DFT results

| formula | space group | system | functional | remark | result |
|---|---|---|---|---|---|
| RhAuO2 | R-3m, rhombohedral | - | PBEsol | doubtful: two programs disagree under PBEsol; without LO-TO splitting | maximum zone-center phonon frequency (no LO-TO splitting) 636 cm⁻¹ |
| KNbO3 | P4mm | - | HSE06 | - | calculated minimum vertical band gap 3.831 eV |
| InGa2Al3Sb6 | P3m1 | +2% biaxial strain in the (11-20) plane | r2SCAN50 | - | calculated minimum vertical band gap 2.541 eV |
| 3R-GaSe | - | -2% uniaxial strain along [1-100] | LDA | - | total energy per atom referenced to zero strain 2.843 meV atom⁻¹; axial stress under uniaxial loading (tensile positive) -1.877 GPa |
| Ag2HgGeS4 | I-42m | - | MACE-MPA-0 (machine-learned potential) | - | atomic volume 23.9 Å^3/atom |
| PbGaAlTe4 | P4/nbm | - | B3LYP | without LO-TO splitting | maximum zone-center phonon frequency (no LO-TO splitting) 331 cm⁻¹ |
| MgCaScIn | F-43m | - | AM05 | - | density of states within about 0.2 eV of the Fermi energy 0.674 states/eV per atom; average band velocity magnitude at E_F 2.881 10⁵ m/s |
| TlMoOCl4 | C2, monoclinic | +0.75% biaxial strain in the (100) plane | r2SCAN | - | calculated VBM–CBM gap 0.85 eV |
| AgCa2LiF6 | R3, rhombohedral | - | r2SCAN+D4 | without LO-TO splitting | maximum zone-center phonon frequency (no LO-TO splitting) 427 cm⁻¹ |
| Al3ZnRu2 | Cmmm, orthorhombic | - | RPA@r2SCAN | - | ΔE_f -0.52 eV per atom |
| ordered Mg0.5Zn0.5O | P-4m2, tetragonal | -1% biaxial strain in the (001) plane | vdW-DF-C09 | - | total energy per atom referenced to zero strain 0.763 meV atom⁻¹; average in-plane stress (σ_xx + σ_yy)/2 (tensile > 0) -1.042 GPa |
| MoLaRa2O6 | Fm-3m, cubic | - | PBEsol | - | lowest optical-branch frequency at the BZ center (negative for an imaginary mode) -41.20 cm⁻¹ |
| Hf2VMo2 | R-3m | +1.2% uniaxial strain along [11-20] | LDA | - | density of states within about 0.2 eV of the Fermi energy 1.121 states/eV per atom |
| MgRbK3As2 | R3m, rhombohedral | - | PBEsol | - | lowest optical-branch frequency at the BZ center (negative for an imaginary mode) 36.47 cm⁻¹ |
| AgCu3Cs4 | Pmm2, orthorhombic | - | PBEsol | - | atomic volume 37.4 Å^3/atom |
| Al2Ga3PAs4 | R3m, rhombohedral | - | r2SCAN | without LO-TO splitting | maximum zone-center phonon frequency (no LO-TO splitting) 386 cm⁻¹ |